Computed values

Crystal & Symmetry & Case & Functional & Remark & Electrical conductivity normalized to the bulk value for the same constant relaxation time \\
\hline
NiAl & Pm-3m & isolated 1.07 nm thick (111) slab, conduction along [10-1] at 300 K, ordered array of 7.1 nitrogen adatoms per nm² on the upper face of 13 atomic layers ending in aluminum on both sides & RPBE on rescaled r²SCAN geometries & not checked against measurements & 0.275 \\
Al3Sc & Pm-3m & isolated 0.71 nm thick (111) slab, slab of 3 atomic layers, ordered O adlayer (3.5 atoms/nm²) on the top surface, 300 K, transport along [10-1] & r²SCAN & not checked against measurements & 0.282 \\